Simulation summary

Formula; Symmetry; Case; Theory; Remark; Result
Hf2GeSiO8; I-4, no. 82; -; GGA-PBEsol; -; bulk modulus B 246 GPa
Si2N2O; Cmc21; (110) surface, 9.4 Å film; GGA-PBE; doubtful: it includes the strain energy of another functional's geometry; surface energy 1.80 J/m^2